Simulation summary

Q: What does DFT (PBEsol) give for Hf3Pd4Si4 [Immm]?
A: The density of states within about 0.4 eV of the Fermi level is 0.333 states/eV per atom.

Task: estimate the LAK result for the Mg-Pt-Al compound MgPtAl5 [No. 123].
Answer: density of states within about 0.4 eV of the Fermi level 0.304 states/eV per atom

Task: estimate the DFT-LDA result for cubic TiAl3.
Answer: density of states within about 0.4 eV of the Fermi level 0.546 states/eV per atom

Task: estimate the HISS result for a S-on-Te substitution (site 5 of 7) in HfZr3SeTe7 [No. 6] (substituted fraction x = 1/14).
Answer: density of states within about 0.4 eV of the Fermi level 0.080 states/eV per atom

Q: What does AM05 give for the Sc-V-Pd compound ScVPd14 [No. 123]?
A: The density of states within about 0.4 eV of the Fermi level is 1.178 states/eV per atom, the spin polarisation near the Fermi level is 6.88 % and the largest spin moment on one atom is 0.710 μB.

Task: estimate the DFT (PBEsol) result for a Cd-on-Ga substitution (14-fold site) in Sc-Ru-Ga compound ScRuGa3 [No. 221] (substituted fraction x = 1/18).
Answer: density of states within about 0.4 eV of the Fermi level 0.379 states/eV per atom

Q: What does AM05 give for a neutral Pd-on-Ti antisite defect in Ti-Mo-Pd compound Ti2MoPd [No. 225] (32-atom supercell)?
A: The density of states within about 0.4 eV of the Fermi level is 0.718 states/eV per atom.

Q: What does r2SCAN meta-GGA give for Hf14ReTe10 (hafnium rhenium telluride) [No. 87]?
A: The density of states within about 0.4 eV of the Fermi level is 0.402 states/eV per atom.

Q: What does DFT (PBEsol) give for a Ga-on-W substitution in a sheet of WSeTe (12.5% Ga substitution)?
A: The density of states within about 0.4 eV of the Fermi level is 0.298 states/eV per atom.

Task: estimate the r2SCAN meta-GGA result for B substituting for O in Sr3MgO [Pm-3m] (1 in 8).
Answer: density of states within about 0.4 eV of the Fermi level 0.782 states/eV per atom

Task: estimate the HSE06 hybrid DFT result for an Al-on-Zn substitution in Mg-Cu-Zn compound Mg2Cu3Zn [No. 194] (substituted fraction x = 1/6).
Answer: density of states within about 0.4 eV of the Fermi level 0.278 states/eV per atom

Task: estimate the HSE06 hybrid DFT result for a Ga-on-Ge substitution in CuTiGe (copper titanium germanide) [No. 139] (substituted fraction x = 1/18).
Answer: density of states within about 0.4 eV of the Fermi level 0.300 states/eV per atom

Task: estimate the DFT (PBEsol) result for a neutral vacancy on the Mo sublattice in Mo-Ru-Al compound MoRu4Al3 [No. 123] (32-atom supercell).
Answer: density of states within about 0.4 eV of the Fermi level 0.652 states/eV per atom

Q: What does HSE06 hybrid DFT give for V substituting for Mo in W2MoAl [Ama2] (1 in 8)?
A: The density of states within about 0.4 eV of the Fermi level is 0.309 states/eV per atom.

Task: estimate the WC result for a neutral Pt vacancy (next to 4 Fe, 6 Ni and 2 Pt) in Fe2Pt3Ni3 [F222] (32-atom cell).
Answer: density of states within about 0.4 eV of the Fermi level 0.874 states/eV per atom, spin polarisation near the Fermi level -51.08 %, net spin moment of the cell 37.4 μB and largest spin moment on one atom 3.111 μB

Task: estimate the r²SCAN+SOC result for the Ti-Co-Ir-Pt compound Ti2Co3IrPt2 [No. 12] (remark: doubtful).
Answer: density of states within about 0.4 eV of the Fermi level 0.567 states/eV per atom, largest spin moment on one atom 1.608 μB and largest orbital moment on one atom, in size 0.067 μB

Q: What does HSE03 give for Y5As3 (yttrium arsenide) [No. 162]?
A: The density of states within about 0.4 eV of the Fermi level is 0.620 states/eV per atom.

Task: estimate the HSE12s result for a Hf-on-Co substitution in L10 CoPt [No. 123] (substituted fraction x = 1/16).
Answer: density of states within about 0.4 eV of the Fermi level 0.296 states/eV per atom, spin polarisation near the Fermi level -25.92 %, net spin moment of the cell 38.58 μB and largest spin moment on one atom 2.594 μB

Q: What does HSE06 hybrid DFT give for a S-on-N substitution (next to 2 Hf and 4 Zr) in Hf2Zr2N3 (hafnium zirconium nitride) [No. 2] (substituted fraction x = 1/12)?
A: The density of states within about 0.4 eV of the Fermi level is 0.325 states/eV per atom.

Q: What does DFT (PBEsol) give for the Sm-Os compound SmOs2 [No. 194]?
A: The density of states within about 0.4 eV of the Fermi level is 2.957 states/eV per atom, the spin polarisation near the Fermi level is 66.16 % and the largest spin moment on one atom is 5.389 μB.

Task: estimate the DFT (PBEsol) result for the Co-Pt-Ni compound Co2PtNi6 [No. 12].
Answer: density of states within about 0.4 eV of the Fermi level 1.308 states/eV per atom, spin polarisation near the Fermi level -63.37 % and largest spin moment on one atom 1.776 μB

Task: estimate the HSE12s result for a Hg-on-Zn substitution (12-fold site) in BaZn6Si2 (barium zinc silicide) [No. 123] (substituted fraction x = 1/24) (remark: doubtful).
Answer: density of states within about 0.4 eV of the Fermi level 0.236 states/eV per atom

Task: estimate the rMS-RPBEl result for the Ni-Ag-In compound NiAgIn4 [No. 123].
Answer: density of states within about 0.4 eV of the Fermi level 0.399 states/eV per atom

Q: What does r2SCAN meta-GGA give for a neutral vacancy on the Ag sublattice in Ag-Cu compound AgCu9 [No. 65] (50-atom supercell)?
A: The density of states within about 0.4 eV of the Fermi level is 0.276 states/eV per atom.

Task: estimate the AM05 result for the Ta-Co-Cu compound Ta3Co2Cu [No. 123].
Answer: density of states within about 0.4 eV of the Fermi level 1.011 states/eV per atom

Q: What does DFT-LDA give for ScB2C [No. 51]?
A: The density of states within about 0.4 eV of the Fermi level is 0.266 states/eV per atom.

Task: estimate the DFT (PBEsol) result for a Cd-on-Bi substitution in USbBi [No. 129] (substituted fraction x = 1/8).
Answer: density of states within about 0.4 eV of the Fermi level 2.249 states/eV per atom, net spin moment of the cell 0.002 μB and largest spin moment on one atom 1.973 μB

Task: estimate the r²SCAN+D3(BJ) result for a neutral vacancy on the Nb sublattice (site 2 of 3) in Nb10Si6C [No. 162] (34-atom supercell).
Answer: density of states within about 0.4 eV of the Fermi level 0.429 states/eV per atom

Task: estimate the WC result for PbSi8C [Cm].
Answer: density of states within about 0.4 eV of the Fermi level 0.193 states/eV per atom

Task: estimate the DFT-LDA result for B substituting for N in Y4CNSe2 [P2/m] (1 in 4).
Answer: density of states within about 0.4 eV of the Fermi level 0.201 states/eV per atom

Q: What does DFT (PBEsol) give for a Ni-on-Mn substitution in L12 MnPt3 (substituted fraction x = 1/8)?
A: The density of states within about 0.4 eV of the Fermi level is 1.006 states/eV per atom and the largest spin moment on one atom is 3.775 μB.

Task: estimate the v2-sregTM result for the Au-Ag-Zn compound Au2Ag3Zn6 [No. 12] (remark: doubtful).
Answer: density of states within about 0.4 eV of the Fermi level 0.301 states/eV per atom